Compound & Space group & System & Method & Remark & Result \\
\hline
Al1 Fe1 Mn1 Mo1 V1(11-20) slab & R3m & 6.1 Å thin film & DFT-PBEsol & - & WF 4.88 eV \\
Mn3 Sn1(0001) slab & P6_3/mmc & 4.2 Å thin film & DFT (LDA) & doubtful: it includes the strain energy of another functional's geometry & surface formation energy 2.24 J/m^2 \\
Ni1 Rh1 Ta1 Zn1 & I-4m2 & Nb-for-Ta substitution, 1 out of 8 & r2SCAN+SOC & doubtful: the average over energy may be far from the value at the Fermi level itself, and can even change the other way & density of states within about 0.4 eV of the Fermi energy 0.542 states/eV per atom \\
Ca1 La1 Si2 & - & slab model of the (001) surface, ≈13-Å-thick layer with the outermost Si substituted by Sn, indices in the ordered crystal's lattice basis & DFT-r2SCAN & - & density of states within about 0.2 eV of the Fermi energy 0.449 states/eV per atom \\
La6 N1 O5(010) slab & C2/m & 10.9 Å thin film & DFT-r2SCAN & - & mean nearest-neighbour distance 2.470 Å; film thickness (nucleus to nucleus) 9.096 Å; shortest nearest-neighbor distance 2.392 Å \\
Ga2 In2 P1 Sb3 & P3m1 & - & DFT-PBEsol & - & isotropic shear modulus μ (Hill approximation) 25.85 GPa; polycrystalline Young's modulus (Hill) 66.36 GPa; elastic modulus C11 87.16 GPa; elastic modulus C12 36.81 GPa; elastic modulus C13 25.75 GPa; elastic modulus C33 109.0 GPa \\
Nb2Mo3S7Se3 & Cm & - & r2SCAN+D3(BJ) & - & a-axis lattice constant 12.48 Å; unit-cell edge length b 3.277 Å; unit-cell parameter c 14.64 Å \\
In5P4Sb & Imm2 & (100) surface, 8.5 Å film & DFT-HSE06 & - & ionization potential 5.49 eV \\